{"formula": "cubic MgZr3N", "sg": "No. 221", "case": "hafnium at the zirconium position (Hf_Zr), substitution level 1/24", "xc": "r²SCAN", "DOS within ~0.4 eV of EF [states/eV per atom]": 0.512}
{"formula": "monoclinic ordered ScZr0.5Ti1.5MnP2", "sg": "No. 8", "xc": "r2SCAN+rVV10", "remark": "doubtful", "DOS within ~0.4 eV of EF [states/eV per atom]": 0.588, "spin polarization near the Fermi level [%]": 9.14, "maximum local spin moment [μB]": 3.915}
{"formula": "Y4Pd3Cu", "sg": "Pmm2", "case": "La substituting for Y (next to 7 Pd), 1 in 16", "xc": "HSE06", "DOS within ~0.4 eV of EF [states/eV per atom]": 0.538}
{"formula": "MgAu14Cu", "sg": "P4/mmm", "case": "Zn substituting for Au (site 4 of 5), 1 in 28", "xc": "r²SCAN", "DOS within ~0.4 eV of EF [states/eV per atom]": 0.284}
{"formula": "trigonal UV2O6", "sg": "No. 162", "xc": "HSE06", "remark": "doubtful", "DOS within ~0.4 eV of EF [states/eV per atom]": 0.280, "spin polarization near the Fermi level [%]": 100}
{"formula": "trigonal Nb3Mn8Ir", "sg": "No. 156", "case": "neutral niobium vacancy (V_Nb) (next to 1 Ir, 12 Mn and 3 Nb), 36-atom supercell", "xc": "r²SCAN", "DOS within ~0.4 eV of EF [states/eV per atom]": 1.142}
{"formula": "orthorhombic Ti2VSi6", "sg": "No. 21", "case": "neutral vanadium antisite on the silicon site (next to 5 Si, 2 Ti and 3 V), 36-atom supercell", "xc": "PBEsol", "DOS within ~0.4 eV of EF [states/eV per atom]": 0.439}
{"formula": "hexagonal HfZr2N3", "sg": "No. 187", "case": "neutral zirconium antisite on the hafnium site (Zr_Hf), 48-atom supercell", "xc": "r2SCAN+SOC", "DOS within ~0.4 eV of EF [states/eV per atom]": 0.236}